Simulation summary

Compound, Symmetry, System, Method, Remark, Result, measured
Ag2SrGeTe4, "I222, #23", -, r2SCAN+rVV10, -, crystallographic density D_x 6.04 g/cm3; energy relative to competing phases 27 meV per atom; cohesion energy 3.33 eV/atom; density of states at the Fermi energy 0.06 per eV per atom, -
ordered Rb0.25Na0.75Ag2, "R3m, #160", -, r2SCAN, -, calculated energy gap 0.00 eV, -
Sb2AsS2, "C2/m, #12", -, "r2SCAN with independent particles and HSE06's gap, at long wavelengths", -, long-wavelength birefringence in the independent-particle approximation 0.232; static refractive index in the independent-particle approximation 4.16, -
L21 AlAu2Sc, -, -, "r2SCAN, for the best-conducting or the mean polarisation", above a zero of ε1 at 2.76 eV that is too damped to count, lowest plasmon energy (best-conducting or mean polarization) 12.67 eV, -
ordered Hf0.5Zr0.5, "P-6m2, #187", (0001) surface plane, r2SCAN, -, E_surf 1.87 J m-2, -
NbHfN, "P4/nmm, #129", -, r2SCAN, -, bulk modulus B_0 220 GPa, -
Bi2SrTe4, "R-3m, #166", (0001) surface plane, r2SCAN+rVV10, -, E_surf 0.15 J m-2, -
Ga2Mn, "P4/mmm, #123", -, r2SCAN, -, shear modulus G 63 GPa; modulus of elasticity in tension 151 GPa, -
Sn6Mn6Ho, "P6/mmm, #191", -, "r2SCAN+DMFT at 600 K with a fixed double counting, paramagnetic, with an assumed rate for phonons", -, dc resistivity ρ at T = 600 K (DMFT) 227 μΩ-cm; thermopower at 600 K from DMFT -3.2 μV K⁻¹, -
FeLi2F6, "P42/mnm, #136", -, HSE06, -, calculated energy gap 2.52 eV, -
zircon dysprosium orthovanadate, -, (1 0 0) surface plane, r2SCAN+rVV10, -, E_surf 0.82 J m-2, -
Zr5Sb3O, "P63/mcm, #193", -, r2SCAN, -, bulk modulus B_0 132 GPa, -
CuIrO4, Cmmm, -, r2SCAN, -, magnetic moment 0.00 Bohr magnetons per atom, -
Cu2SrGeS4, "P3221, #154", -, r2SCAN, -, "r2SCAN-BTE phonon thermal conductivity at 300 K, maximised over all directions 1.77 W m⁻¹ K⁻¹", -
MgMoN2, P63/mmc, -, "MPB, on r2SCAN with the gap of HSE06", the shortest wavelength that was tried, lower wavelength bound of a waveguide's anomalous-dispersion regime 1130 nm, -
CsCl-type iron monosilicide, -, "(2 1 1) surface plane, NM calculation", r2SCAN, -, E_surf 2.32 J m-2, -
BaTi2Nb2O6, I4/mmm, temperature: 300, Boltzmann equation in the hybrid HSE06, -, "phonon ⟨Γ/ω⟩ at 300 K (HSE06, BTE) 1.67 %; ratio of coherences' conductivity κ_C to total lattice thermal conductivity at 300 K (Boltzmann equation, HSE06) 6.01 %", -
LiBeP, P4/nmm, -, a thermal average over PBEsol's bands (fitted to HSE06's), -, "m*_cond (electrons, HSE06 bands) 0.329 m0", -
Rh6Ho2B, "Fm-3m, #225", -, r2SCAN, -, "product λ⟨ω²⟩ of EPC constant and mean square phonon frequency 130 meV²; ω_log (r2SCAN, with any SOC correction) 17.7 meV", -
Na2Ga2GeS6, Fdd2, -, HSE06, -, "calculated smallest direct band-gap energy E_g,dir 3.85 eV", band gap 3.1 eV (orthorhombic)
BaGe2O5 (barium digermanate), "Cmce, #64", -, G0W0@r2SCAN (with r2SCAN's spin-orbit coupling added), -, calculated direct QP gap (G₀W₀+SOC) 4.63 eV; calculated offset of the smallest direct gap above the band gap in G0W0 with SOC 0.00 eV, -
NaInGe2O6, C2/c, -, r2SCAN+rVV10, -, highest AO figure of merit for longitudinal acoustic waves 1.14 10⁻¹⁵ s³/kg; maximum n⁷p²/(ρv) for Brillouin scattering 48.3 10⁻⁹ m² s/kg; mean refractive index change per unit pressure 2.15 10⁻³ per GPa; maximum stress-optic coefficient 6.49 per TPa, -
TiZr2N, "Immm, #71", -, r2SCAN, -, crystallographic density D_x 5.99 g/cm3; energy relative to competing phases 31 meV per atom; cohesion energy 6.24 eV/atom; density of states at the Fermi energy 0.60 per eV per atom, -
Cu2AgSbS4, "Pmn21, #31", -, r2SCAN, -, shear modulus G 23 GPa; modulus of elasticity in tension 62 GPa, -
olivine-type lithium nickel phosphate, -, -, r2SCAN+U, without LO-TO splitting, highest optical phonon frequency at Γ 1139 cm^-1, -
SrMg3SiN4, I41/a, -, r2SCAN, -, "r2SCAN phonon thermal conductivity in the a direction at 300 K from Boltzmann transport theory 3.53 W m⁻¹ K⁻¹; component of the lattice thermal conductivity tensor along b at 300 K (DFT-r2SCAN, BTE) 3.53 W m⁻¹ K⁻¹; κ_ph ∥ c (300 K, BTE, r2SCAN) 3.55 W m⁻¹ K⁻¹; thermal-conductivity-weighted median phonon mean free path at 300 K from r2SCAN BTE calculations 49.7 nm; r2SCAN-BTE orientationally averaged lattice thermal conductivity at 300 K in the isotopically pure limit 3.57 W m⁻¹ K⁻¹; proportion of heat-carrying phonon scattering due to four-phonon interactions in an r2SCAN BTE calculation at 300 K 7.6 %", -
Ca4RhIn, P-1, (100) surface, r2SCAN, -, E_surf 0.65 J m-2, -
In2NiCa, "Cmcm, #63", -, r2SCAN, -, "phonon-limited resistivity at 300 K along the most conductive direction (r2SCAN, with any spin-orbit correction) 10.43 μΩ-cm", -
Ti4SiC2, P63/mmc, -, r2SCAN, -, magnetic moment 0.00 Bohr magnetons per atom, -
ilmenite-type manganese metatitanate, -, -, Boltzmann equation in r2SCAN+U, without scattering by spins, "κ_L,max/κ_L,min at 300 K from the r²SCAN+U phonon BTE 1.17; lattice thermal conductivity along the least conductive direction at 300 K (BTE, r2SCAN+U) 7.48 W m⁻¹ K⁻¹; κ_l,avg at T = 300 K from r²SCAN+U 8.30 W m⁻¹ K⁻¹", -
TiAs (titanium monoarsenide), "P63/mmc, #194", -, "HSE06, intrinsic part, bands filled at 300 K", -, σ_SH (HSE06) -394 ħ/e S/cm, -
Bi2Rb5Sb2, "C2/m, #12", -, r2SCAN+rVV10, -, crystallographic density D_x 4.51 g/cm3; energy relative to competing phases 4 meV per atom; cohesion energy 2.17 eV/atom; density of states at the Fermi energy 0.26 per eV per atom, -